Computed values

HSE12s gives Co5B2 (C2/c) (remark: doubtful: the cell isn't fully relaxed) a calculated bandgap of 0.00 eV. WC gives BaTiS4 (C2/c, no. 15) (biaxially strained by -1% in the (100) plane) (remark: doubtful) a m_e* of 2.45 m_0. DFT (r2SCAN) predicts that MoCr2Ge (Ama2, no. 40) (biaxially strained by -2% in the (010) plane) has a calculated bandgap of 0.00 eV. DFT (r2SCAN) gives Cu3Si (Fm-3m) (on the lattice of Fe3Si) a nearest-neighbor distance averaged over all atoms of 2.433 Å and a mean bond length between the Cu site and its 8 nearest neighbours of 2.433 Å. SevenNet-0+D3(BJ) (machine-learned potential) predicts that Ba5BiPO2 (Cm, no. 8) has a V/N of 32.7 Å^3/atom. DFT (r2SCAN) gives PdAu5Ag4 (Cmmm, no. 65) an enthalpy of formation of -0.08 eV atom⁻¹. hybrid DFT (HSE06) gives Zn2SnGeN4 (Pmn21) (+2.25% biaxial strain in the (010) plane) a V/N of 12.7 Å^3/atom. hybrid DFT (HSE06) predicts that Al5B2P2As5 (R3m) (+3% biaxial strain in the (0001) plane, other dimensions held) has a calculated direct band gap of 0.971 eV. DFT (r2SCAN) predicts that NiAg2CuO4 (P2/m, no. 10) (remark: doubtful) has an enthalpy of formation of -0.68 eV atom⁻¹. GW (G0W0@HSE06) gives BaCaZr2O6 (P4/mmm, no. 123) (same cell size and shape as BaCaTi2O6) a calculated direct band gap of 5.698 eV. r2SCAN+rVV10 gives C14H18Br2At2N2 (P-1, no. 2) a V/N of 12.1 Å^3/atom. rev-vdW-DF2 gives PS3F (Pc, no. 7) (biaxially strained by +1.2% in the (100) plane) a V/N of 22.9 Å^3/atom.